Computed values

Task: estimate the r2SCAN meta-GGA result for the (110) surface of AgInS2 (space group Pna21) (10.6 Å film).
Answer: ionization energy 6.03 eV